Calculated properties

alpha-MgCl2, Se-on-Cl substitution (SeCl), biaxial ε_∥ = +2% on (0001), 12.5% Se / PBEsol+D3(BJ) / total spin moment per cell 0.985 Bohr magnetons / highest spin magnetic moment among all atomic sites 0.667 Bohr magnetons
S [P3221], Sb substituting for S, 1 in 27 / GGA-PBE / total spin moment per cell 1 Bohr magnetons / highest spin magnetic moment among all atomic sites 0.311 Bohr magnetons
FeAl2O4 [Fd-3m], neutral Fe vacancy, 28-atom cell / GGA-PBEsol / total spin moment per cell 4.274 Bohr magnetons / highest spin magnetic moment among all atomic sites 3.755 Bohr magnetons
RuTe2 [Pa-3], neutral Ru vacancy, 24-atom cell / optB86b-vdW / total spin moment per cell 0.001 Bohr magnetons / highest spin magnetic moment among all atomic sites 0.000 Bohr magnetons
GaIn3Se3S [No. 156], Sb-on-Se substitution (SbSe) (site 2 of 3), doped with 16.7% antimony, biaxially strained by -1.5% in the ordered crystal's own (0001) plane / DFT-LDA (remark: doubtful) / total spin moment per cell 0.141 Bohr magnetons / highest spin magnetic moment among all atomic sites 0.047 Bohr magnetons
β-Si3N4, neutral N interstitial (N_{i}), 28-atom supercell / GGA-PBE / total spin moment per cell 1 Bohr magnetons / highest spin magnetic moment among all atomic sites 0.291 Bohr magnetons
cubic spinel Ga2ZnO4, neutral Ga vacancy (VGa), 28-atom supercell / GGA-PBE / total spin moment per cell 3 Bohr magnetons / highest spin magnetic moment among all atomic sites 0.368 Bohr magnetons
zinc-blende InP [F-43m], neutral In-on-P antisite, 32-atom cell / GGA-PBE (remark: doubtful: the moment doesn't fit the electron count, so bands are partly filled on this k-mesh) / total spin moment per cell 0.889 Bohr magnetons / highest spin magnetic moment among all atomic sites 0.073 Bohr magnetons
W3MoSe8 [P-6m2], As substituting for Se (site 1 of 4), 1 in 24 / PBE0 (remark: doubtful) / total spin moment per cell 0.500 Bohr magnetons / highest spin magnetic moment among all atomic sites 0.164 Bohr magnetons
TiZrHf2O8 [No. 25], N-on-O substitution (NO) (site 2 of 6), 1 in every 16 substituted / GGA-PBE / total spin moment per cell 1 Bohr magnetons / highest spin magnetic moment among all atomic sites 0.516 Bohr magnetons
BP, neutral B vacancy in a sheet, 32-atom cell / GGA-PBE (remark: doubtful) / total spin moment per cell 1 Bohr magnetons
ilmenite-type NbLiO3, neutral H at an interstitial site (H_{i}), 40-atom supercell / GGA-PBE / total spin moment per cell 1 Bohr magnetons / highest spin magnetic moment among all atomic sites 0.515 Bohr magnetons
Al7P4As3 [No. 160], neutral As vacancy (VAs) (site 3 of 3), 42-atom supercell / PBEsol+D3(BJ) (remark: doubtful) / total spin moment per cell 0.002 Bohr magnetons / highest spin magnetic moment among all atomic sites 0.000 Bohr magnetons
ordered Hf0.5Ti0.5S2 [No. 7], Cl-on-S substitution (ClS) (site 4 of 4), 1 in every 16 substituted / GGA-PBEsol (remark: doubtful: the moment doesn't fit the electron count, so bands are partly filled on this k-mesh) / total spin moment per cell 0.854 Bohr magnetons / highest spin magnetic moment among all atomic sites 0.467 Bohr magnetons
MgCdZnO3 [Imm2], Cu substituting for Cd, 1 in 5 / r2SCAN+rVV10 / total spin moment per cell 1 Bohr magnetons / highest spin magnetic moment among all atomic sites 0.646 Bohr magnetons
ordered Si0.5Ge2.5N4 [No. 82], Ga-on-Ge substitution (GaGe) (site 2 of 2), doped with 20% gallium / GGA-PBE / total spin moment per cell 1 Bohr magnetons / highest spin magnetic moment among all atomic sites 0.116 Bohr magnetons
cubic SnBaO3 [No. 221], neutral Sn vacancy (VSn), 40-atom supercell / PBE+D3(BJ) (remark: doubtful: the moment doesn't fit the electron count, so bands are partly filled on this k-mesh) / total spin moment per cell 3.333 Bohr magnetons / highest spin magnetic moment among all atomic sites 0.331 Bohr magnetons
rutile SnO2 [No. 136], neutral Sn vacancy (VSn), (001)-oriented, in-plane biaxial strain of +2%, supercell size 24 atoms / GGA-PBEsol / total spin moment per cell 3.982 Bohr magnetons / highest spin magnetic moment among all atomic sites 0.532 Bohr magnetons
Al3YO6 [No. 12], neutral Al vacancy (VAl) (5-fold site), 30-atom supercell / GGA-PBEsol / total spin moment per cell 3 Bohr magnetons / highest spin magnetic moment among all atomic sites 0.637 Bohr magnetons
LiNaGe2Si2N6 [No. 8], C-on-N substitution (CN) (next to 2 Ge), doped with 5.56% carbon / GGA-PBEsol / total spin moment per cell 1 Bohr magnetons / highest spin magnetic moment among all atomic sites 0.233 Bohr magnetons
Fe2Se3O9 [No. 176], neutral Fe vacancy (VFe), 28-atom supercell / GGA-PBEsol (remark: not the ground state) / total spin moment per cell 10 Bohr magnetons / highest spin magnetic moment among all atomic sites 3.524 Bohr magnetons
CsCNS [No. 62], Sb-on-S substitution (SbS), doped with 25% antimony / PBE+D3(BJ) / total spin moment per cell 1 Bohr magnetons / highest spin magnetic moment among all atomic sites 0.306 Bohr magnetons
monoclinic KO3Cl [No. 11], Te-on-Cl substitution (TeCl), 1 in every 8 substituted / GGA-PBEsol / total spin moment per cell 1 Bohr magnetons / highest spin magnetic moment among all atomic sites 0.224 Bohr magnetons
ordered CdSe0.5S0.5 [No. 115], neutral Cd vacancy (VCd) (next to 4 Se), 24-atom supercell / GGA-PBE (remark: doubtful) / total spin moment per cell 0.018 Bohr magnetons